First-principles data

At the HSE06 on r2SCAN geometries level, a Ga atom (bonded to 4 O at 1.84 to 1.89 Å) (the higher in coupling of 2 such) in amorphous InGaZnO4 (cooled at 270 K/ps) (defect-free, quenched sample 1) (remark: such values missed their lab check; a learned potential made the glass) shows a C_Q(⁷¹Ga) of 14.3 MHz.